r2SCAN molecular dynamics run on α-cristobalite SiO2(101) with 4.9 single silanols per nm², recoil ejection of O from the surface, kick along the outward normal to the O atom, which has 2 O-Si bonds to the surface and lies 1.50 Å below the highest atom, 1.63 nm² cell at 0 K (remark: not checked against measurements) finished: threshold recoil energy = 11.9 eV, ratio of the threshold recoil energy to the frozen-atom removal energy = 1.24
r2SCAN molecular dynamics run on adsorbate-free buckled-dimer Si(100)-p(2×2) surface, recoil ejection of Si from the surface, kick 50° from the outward normal at a random open azimuth to the Si atom, which has 3 Si-Si bonds to the surface and is outermost, 1.18 nm² cell at 0 K (remark: this method missed its lab check on differences between elements' cohesive energies) finished: threshold recoil energy = 14.1 eV, ratio of the threshold recoil energy to the frozen-atom removal energy = 2.22